* Sc<sub>2</sub>InN in P6<sub>3</sub>/mmc: r²SCAN shear modulus μ 75 GPa, E 183 GPa
* Hf2TiN3 in P-3m1: r²SCAN shear modulus μ 176 GPa, E 435 GPa